crystal	space group	system	method	remark	result
NbMoN₂	P6₃/mmc	-	PBEsol+DMFT	-	largest persistent d-electron local moment in the paramagnet 0.096 μB; instantaneous d-shell moment (maximum over sites) 1.653 μB
tetragonal diiron boride	I4/mcm	-	PBEsol+DMFT	-	largest persistent d-electron local moment in the paramagnet 1.064 μB; instantaneous d-shell moment (maximum over sites) 2.024 μB
Y₂Rh₃Si (10-10) surface	P6₃/mmc	thickness t = 4.7 Å	PBEsol+DMFT	-	largest persistent d-electron local moment in the paramagnet 0.127 μB; instantaneous d-shell moment (maximum over sites) 1.187 μB; mass enhancement factor 1.118
La₃Cu₂BiO₈	P4mm	-	PBEsol+DMFT	-	largest persistent d-electron local moment in the paramagnet 0.369 μB; instantaneous d-shell moment (maximum over sites) 0.911 μB
MnCo2Pb	Fm-3m	-	PBEsol+DMFT	-	largest persistent d-electron local moment in the paramagnet 3.602 μB; instantaneous d-shell moment (maximum over sites) 3.741 μB
ZrCo₄Cu	F-43m	-	PBEsol+DMFT	-	largest persistent d-electron local moment in the paramagnet 0.564 μB; instantaneous d-shell moment (maximum over sites) 1.525 μB
BaAg₂VS₄ (010) surface	I222	thickness t = 3.5 Å	PBEsol+DMFT	-	largest persistent d-electron local moment in the paramagnet 1.084 μB; instantaneous d-shell moment (maximum over sites) 1.880 μB; mass enhancement factor 2.577
Y₂CoS₂Te₂O₁₄	P-1	Lu on the Y site (Lu_Y), substituted fraction x = 1/4	PBEsol+DMFT	-	largest persistent d-electron local moment in the paramagnet 2.862 μB; instantaneous d-shell moment (maximum over sites) 2.889 μB
Ti4Ni2O	Fd-3m	Fe substituting for Ni, 1 in 8	PBEsol+DMFT	-	largest persistent d-electron local moment in the paramagnet 0.398 μB; instantaneous d-shell moment (maximum over sites) 1.859 μB
NbFe₄Pd	F-43m	neutral Nb antisite on the Pd site (Nb_Pd), 24-atom simulation cell	PBEsol+DMFT	-	largest persistent d-electron local moment in the paramagnet 1.281 μB; instantaneous d-shell moment (maximum over sites) 2.149 μB
NaBa₂RuO₆	-	(110) film, ~12 Å thick, outermost O replaced by C	PBEsol+DMFT	-	largest persistent d-electron local moment in the paramagnet 1.820 μB; instantaneous d-shell moment (maximum over sites) 2.287 μB
HMnCl₃	P-1	neutral missing Mn atom (v_Mn), 30-atom simulation cell	PBEsol+DMFT	not the ground state	largest persistent d-electron local moment in the paramagnet 4.856 μB; instantaneous d-shell moment (maximum over sites) 4.870 μB
NaCu₂H₂Se₂O₁₀	C2/m	neutral missing H atom (v_H), 34-atom simulation cell	PBEsol+DMFT	-	largest persistent d-electron local moment in the paramagnet 0.485 μB; instantaneous d-shell moment (maximum over sites) 0.903 μB
ordered Sr₀.₅Ca₀.₅MoO₄	I-4m2	neutral missing O atom (v_O) (site 2 of 2), 36-atom simulation cell	PBEsol+DMFT	-	largest persistent d-electron local moment in the paramagnet 0.217 μB; instantaneous d-shell moment (maximum over sites) 1.466 μB
A15 V₃Sn	-	Mo on the Sn site (Mo_Sn), substituted fraction x = 1/8	PBEsol+DMFT	-	largest persistent d-electron local moment in the paramagnet 0.388 μB; instantaneous d-shell moment (maximum over sites) 1.964 μB
CrNiP	P-62m	-	PBEsol+DMFT	-	largest persistent d-electron local moment in the paramagnet 2.357 μB; instantaneous d-shell moment (maximum over sites) 2.948 μB
TaRuCoGa	F-43m	neutral missing Ru atom (v_Ru), 32-atom simulation cell	PBEsol+DMFT	-	largest persistent d-electron local moment in the paramagnet 0.609 μB; instantaneous d-shell moment (maximum over sites) 1.510 μB
NbWMn4	F-43m	neutral W-on-Mn antisite, 24-atom cell	PBEsol+DMFT	-	largest persistent d-electron local moment in the paramagnet 0.728 μB; instantaneous d-shell moment (maximum over sites) 2.161 μB
MgCr6P4	P-6m2	neutral Mg-on-Cr antisite (11-fold site), 33-atom cell	PBEsol+DMFT	-	largest persistent d-electron local moment in the paramagnet 0.724 μB; instantaneous d-shell moment (maximum over sites) 2.077 μB
copper(II) carbodiimide (CuCN₂)	Cmcm	sheet, 2 ML	PBEsol+DMFT	-	largest persistent d-electron local moment in the paramagnet 0.046 μB; instantaneous d-shell moment (maximum over sites) 0.575 μB; mass enhancement factor 1.065
Mn4FeGe3	P-31m	-	PBEsol+DMFT	-	largest persistent d-electron local moment in the paramagnet 3.126 μB; instantaneous d-shell moment (maximum over sites) 3.373 μB
TiV2Ta3Ge3	Amm2	-	PBEsol+DMFT	-	largest persistent d-electron local moment in the paramagnet 0.712 μB; instantaneous d-shell moment (maximum over sites) 1.976 μB; mass enhancement factor 1.429
stannite Cu2CdGeSe4	I-42m	Mo substituting for Ge, 1 in 5	PBEsol+DMFT	-	largest persistent d-electron local moment in the paramagnet 1.818 μB; instantaneous d-shell moment (maximum over sites) 2.341 μB
inverse Heusler Fe₂CoGe	-	-	PBEsol+DMFT	-	largest persistent d-electron local moment in the paramagnet 2.490 μB; instantaneous d-shell moment (maximum over sites) 2.707 μB